Computed values

## melt-quenched amorphous InGaZnO<sub>4</sub> (quench rate 3 K/ps), O atom (bonded to 3 Ga; 3.92 Å from the defect) at an O vacancy holding two H (charge 0; as two H on metals; the missing O was bonded to 2 In, 1 Ga and 1 Zn; nearest metals Ga at 1.7 Å, Zn at 2.0 Å, In at 2.2 Å, In at 2.6 Å and Zn at 3.3 Å)
DFT (r2SCAN) results
remark: such values missed their lab check; a learned potential made the glass
quadrupole coupling C_Q of ¹⁷O: 4.42 MHz
field-gradient asymmetry η: 0.30